## O-precovered Mo(110) (11.4 O per nm²) with adsorbed Mo(C6H6)2, A = 1.75 nm²
r2SCAN+rVV10//rev-vdW-DF2 results
remark: the same calculation in rev-vdW-DF2 missed its lab check on clean surfaces; includes a transfer of charge that depends on the cell, and is probably overstated; the layer has a lower arrangement that the search missed; it binds differently on the clean surface
change in adsorption energy from the clean surface (positive if weaker): 0.15 eV

## (CH3)3CNH2 adsorbed on the Ru(0001) surface with 2.5 preadsorbed acetylacetonate ligands per nm², 1.59 nm² cell, acac: acetylacetonate
optB88-vdW//rev-vdW-DF2 results
remark: the same calculation in rev-vdW-DF2 missed its lab check on clean surfaces; the clean surface's cell may differ in width
change in adsorption energy from the clean surface (positive if weaker): 0.45 eV